Simulation summary

- SnZnTe2 (P63mc), sheet, 1 layer: HISS (remark: doubtful) E_vac − E_CBM 4.77 eV
- rhombohedral ordered Zr0.75Ti0.25Se2 (R-3m, no. 166), freestanding sheet, 2 layers: r²SCAN+D3(BJ) E_vac − E_CBM 5.45 eV
- orthorhombic Mg2O4Si (Fddd, no. 70), (001) surface plane, 13.5 Å film: DFT (r2SCAN) E_vac − E_CBM 2.98 eV
- orthorhombic NiO4Te (Imma, no. 74), (110) surface plane, 8.5 Å film: DFT (r2SCAN) (remark: not the ground state) E_vac − E_CBM 5.48 eV
- trigonal Cd3S3TeZn (P3m1, no. 156), (11-20) surface plane, 6.2 Å film: DFT (PBEsol) E_vac − E_CBM 3.88 eV
- AlBAs2 (P-4m2), (100) surface, 16.4 Å film: DFT (LDA) E_vac − E_CBM 4.66 eV
- K2ThAu2Te4 (C2/m), (010) surface, 9.1 Å film: DFT (PBEsol) E_vac − E_CBM 3.39 eV
- orthorhombic BaCaSi (Pnma, no. 62), (010) surface plane, 12.5 Å film: rMS-RPBEl E_vac − E_CBM 2.12 eV
- monoclinic GaInSe3 (C2/m, no. 12), freestanding sheet, 1 layer: HSE06+D3(BJ) E_vac − E_CBM 4.69 eV
- monoclinic Cl2CsFHg (P2_1/m, no. 11), (010) surface plane, 11.2 Å film: optB88-vdW E_vac − E_CBM 3.72 eV
- monoclinic FLa2NSe (C2/m, no. 12), (110) surface plane, 15.1 Å film: DFT (r2SCAN) E_vac − E_CBM 2.02 eV
- TiS3, neutral Ti-on-S antisite (3-fold site) in a sheet, 32-atom cell: hybrid DFT (HSE06) (remark: doubtful) E_vac − E_CBM 4.61 eV
- rhombohedral HNbPo2 (R3m, no. 160), freestanding sheet, 2 layers: r²SCAN+D3(BJ) E_vac − E_CBM 3.50 eV
- rhombohedral Hf3S3Se2Te (R3, no. 146), freestanding sheet, 1 layer: LDA+SOC E_vac − E_CBM 5.15 eV
- cubic BiCaCu (F-43m, no. 216), (110) surface plane, 4.7 Å film: SOGGA E_vac − E_CBM 2.82 eV
- Ga3PAs2, (010) film, about 10 Å thick ({10-10} on the underlying hexagonal axes), with Sb for the outermost As: hybrid DFT (HSE06) E_vac − E_CBM 3.64 eV
- CsAcS2 (R3m), (11-20) surface, 8.8 Å film: mBEEF E_vac − E_CBM 1.52 eV
- rhombohedral CdS (R3m, no. 160), (11-20) surface plane, 6.2 Å film: N12-SX E_vac − E_CBM 3.49 eV; vs expt.: CdS (P63mc): electron affinity 4.5 eV (n-type)
- triclinic ordered In0.5Al0.5Se (P-1, no. 2), (110) surface plane, 14.1 Å film: DFT (LDA) E_vac − E_CBM 4.26 eV
- tetragonal KNa2Se4V (I-42m, no. 121), (100) surface plane, 11.2 Å film: hybrid DFT (HSE06) E_vac − E_CBM 4.14 eV
- monoclinic CdI4Pb (C2/m, no. 12), freestanding sheet, 1 layer: vdW-DF-cx E_vac − E_CBM 3.76 eV
- trigonal Ag2I6Te (P-31m, no. 162), freestanding sheet, 2 layers: DFT (r2SCAN) E_vac − E_CBM 4.33 eV
- orthorhombic InNa5O4 (Pmmn, no. 59), (001) surface plane, 10.9 Å film: DFT (r2SCAN) E_vac − E_CBM 2.91 eV
- beta-O3Te, (10-10) surface plane, 4.3 Å film: hybrid DFT (HSE06) (remark: doubtful: the cells may differ in a second way, such as a distortion that only some of them made, so their differences needn't come from the stated change) E_vac − E_CBM 6.92 eV